GaN (gallium nitride), point defect W$_{Ga}$, charge +2, spin 1/2, about Cs symmetry, nucleus: Ga with 4 N at 1.92 to 2.03 Å, 3.27 Å from the atom with the most spin, mean of 2 alike by HSE06 hybrid DFT (remark: the isotropic part lacks core polarization) => isotropic ⁶⁹Ga hyperfine coupling a 39.1 MHz, axial ⁶⁹Ga hyperfine coupling b (A∥ = a + 2b) 2.27 MHz
ordered Hf$_{0.5}$Zr$_{0.5}$O$_{2}$ (space group No. 7), W$_{Hf}$–Ga$_{Hf}$, polar orthorhombic phase, Hf and Zr in alternate (001) planes, charge -2, spin 3/2, about C1 symmetry, nucleus: Ga with 6 O at 1.93 to 2.19 Å, part of the defect, 3.52 Å from the atom with the most spin by r2SCAN on HSE06 geometries (remark: the isotropic part lacks core polarization; in a test radical the isotropic part was over 25% off the all-electron value) => isotropic ⁶⁹Ga hyperfine coupling a 37.9 MHz, axial ⁶⁹Ga hyperfine coupling b (A∥ = a + 2b) 0.62 MHz
GaAs (gallium arsenide), H$_{i}$–As$_{Ga}$, charge 0, spin 1/2, about C3v symmetry, nucleus: Ga with 4 As at 2.44 to 2.46 Å and 1 H at 2.62 Å, 2.46 Å from the atom with the most spin, mean of 3 alike by HSE06 hybrid DFT (remark: this charge is never the stable one; the isotropic part lacks core polarization) => isotropic ⁶⁹Ga hyperfine coupling a -25.6 MHz, axial ⁶⁹Ga hyperfine coupling b (A∥ = a + 2b) -0.47 MHz
GaP (gallium phosphide), v$_{Ga}$–N$_{P}$, charge -1, spin 1, about C3v symmetry, nucleus: Ga with 4 P at 2.36 to 2.39 Å, 2.36 Å from the atom with the most spin, mean of 6 alike by DD-PBE0 on HSE06 geometries (remark: the isotropic part lacks core polarization) => isotropic ⁶⁹Ga hyperfine coupling a -5.32 MHz, axial ⁶⁹Ga hyperfine coupling b (A∥ = a + 2b) 3.20 MHz
beta-Ga$_{2}$O$_{3}$ (space group No. 12), Mg$_{Ga}$–Fe$_{Ga}$, charge +1, spin 3/2, on the Ga site with 6 O at a mean 2.00 Å and the Ga site with 6 O at a mean 2.00 Å, about C1 symmetry, nucleus: Ga with 6 O at 1.92 to 2.12 Å, 3.09 Å from the atom with the most spin by PBEsol on HSE06 geometries (remark: the ground state is unsure; the isotropic part lacks core polarization) => isotropic ⁶⁹Ga hyperfine coupling a 5.19 MHz, axial ⁶⁹Ga hyperfine coupling b (A∥ = a + 2b) 1.04 MHz
bixbyite In$_{2}$O$_{3}$ (space group No. 206), O$_{i}$–Ga$_{In}$, charge +1, spin 1/2, on the In site with 6 O at a mean 2.19 Å, about C1 symmetry, nucleus: Ga with 6 O at 1.90 to 2.21 Å, part of the defect, 2.01 Å from the atom with the most spin by r2SCAN on HSE06 geometries (remark: the isotropic part lacks core polarization; in a test radical the isotropic part was over 25% off the all-electron value) => isotropic ⁶⁹Ga hyperfine coupling a -39.9 MHz, axial ⁶⁹Ga hyperfine coupling b (A∥ = a + 2b) -0.90 MHz
MgO (magnesium oxide), Ga$_{Mg}$–Ga$_{Mg}$, charge +1, spin 1/2, about C2v symmetry, nucleus: Ga with 6 O at 2.07 to 2.27 Å, part of the defect and with the most spin by PBEsol on HSE06 geometries (remark: this charge is never the stable one; the isotropic part lacks core polarization) => isotropic ⁶⁹Ga hyperfine coupling a 5949 MHz, axial ⁶⁹Ga hyperfine coupling b (A∥ = a + 2b) 3.78 MHz
m-ZrO$_{2}$, N$_{O}$–Ga$_{Zr}$, charge -1, spin 1/2, on the O site with 3 Zr at a mean 2.09 Å, about C1 symmetry, nucleus: Ga with 5 O at 1.93 to 2.16 Å and 1 N at 1.98 Å, part of the defect, 1.98 Å from the atom with the most spin by PBEsol on HSE06 geometries (remark: this charge is never the stable one; the isotropic part lacks core polarization) => isotropic ⁶⁹Ga hyperfine coupling a -150 MHz, axial ⁶⁹Ga hyperfine coupling b (A∥ = a + 2b) 1.50 MHz
quartz (SiO$_{2}$) (space group No. 154), S$_{O}$–Ga$_{Si}$, charge +2, spin 1/2, about C1 symmetry, nucleus: Ga with 4 O at 1.74 to 2.01 Å, part of the defect, 3.6 Å from the atom with the most spin by DD-PBE0 on HSE06 geometries (remark: the isotropic part lacks core polarization) => isotropic ⁶⁹Ga hyperfine coupling a -4.28 MHz, axial ⁶⁹Ga hyperfine coupling b (A∥ = a + 2b) 0.51 MHz
diamond cubic Si (space group Fd-3m), Ga on Si's site next to Te on Si's site, charge 0, spin 1/2, about C3v symmetry, nucleus: Ga with 3 Si at 2.37 Å and 1 Te at 2.72 Å, part of the defect, 4.32 Å from the atom with the most spin by PBEsol on HSE06 geometries (remark: the cell is far too small for this state; sensitive to the k-mesh; the isotropic part lacks core polarization) => isotropic ⁶⁹Ga hyperfine coupling a 16.2 MHz, axial ⁶⁹Ga hyperfine coupling b (A∥ = a + 2b) 3.60 MHz